## Cr6ZnSi (P4/mmm)
GGA-PBEsol results
remark: doubtful
transverse acoustic velocity v$_{T}$ in polycrystalline form: 3.310 km/s
Θ$_{D}$ (elastic): 481.8 K

## orthorhombic BaO$_{6}$Sb$_{2}$ (Pbam, #55)
N12 results
transverse acoustic velocity v$_{T}$ in polycrystalline form: 3.452 km/s
Θ$_{D}$ (elastic): 480.3 K

## triclinic Ag$_{2}$GaSScSe$_{3}$ (P1, #1)
HISS results
transverse acoustic velocity v$_{T}$ in polycrystalline form: 1.715 km/s
Θ$_{D}$ (elastic): 196.2 K

## monoclinic Al$_{2}$Ni$_{5}$Pt$_{3}$ (Pm, #6)
EAM (force field) results
transverse acoustic velocity v$_{T}$ in polycrystalline form: 1.883 km/s
Θ$_{D}$ (elastic): 270.4 K